Simulation summary

An ordered monolayer of the carboxylic acid C13H26O2 (R-COOH → RCOO* + H*, R = dodecyl, H* on a surface anion) on bare rutile TiO2(110) was studied in r²SCAN+rVV10 on rev-vdW-DF2 geometries (remark: not checked against measurements; sensitive to the slab's thickness; a small difference, which magnifies errors), where its energy change per molecule added on taking the packing density from 2.61 to 3.49 per nm² (negative if energy is released) equals -2.3 eV. An ordered monolayer of the phosphonic acid C7H9O3P (R-PO(OH)2 → RPO3H* + ½ H2, R = benzyl) on pristine (111) facet of Au was studied in optB88-vdW on rev-vdW-DF2 geometries (remark: not checked against measurements; without the herringbone reconstruction; a small difference, which magnifies errors), where its energy change per molecule added on taking the packing density from 3.43 to 3.92 per nm² (negative if energy is released) equals -0.5 eV and its energy change per molecule added on taking the packing density from 3.92 to 4.58 per nm² (negative if energy is released) equals -1.2 eV.